Simulation summary

## melt-quenched amorphous InGaZnO4 (quench rate 3 K/ps), O atom (neighbours Ga at 1.83 Å (which has 4 O), Ga at 1.87 Å (5 O), In at 2.22 Å (5 O); 3.32 Å from the defect) at an O vacancy (charge 0; the missing O was bonded to 2 In and 1 Zn; nearest metals In at 1.8 Å, In at 1.9 Å, Zn at 2.0 Å, Ga at 3.0 Å and Zn at 3.4 Å), broadening = 1 eV, energy calibrated to expt. ZnO peak
r2SCAN with half a core hole results
remark: such values missed their lab check; a learned potential made the glass
oxygen K-edge photoabsorption onset (defined by σ reaching 0.25 Mb): 531.53 eV
centroid energy of the O K-edge absorption spectrum between 528 and 548 eV: 539.35 eV
energy of the 1st of 3 peaks in the oxygen K-edge X-ray absorption spectrum: 535.2 eV
O K-edge absorption peak energy (2nd of 3 peaks): 538.7 eV
photon energy at the 3rd of 3 O K-edge absorption maxima: 545.7 eV

## α-quartz SiO2(0001) surface with 9.7 geminal OH groups per nm², etch step (*O)SiF3 + PF5(g) → *OPF4 + SiF4(g) (PF5 breaking the last Si-O back bond; once the site has reacted with 1 HF), simulation cell of 1.44 nm²
RPBE//r2SCAN+rVV10 results
remark: r2SCAN+rVV10 missed its lab check on barriers; other bonds change too; the saddle covers only part of the step
reverse barrier from the adsorbed products: 1.14 eV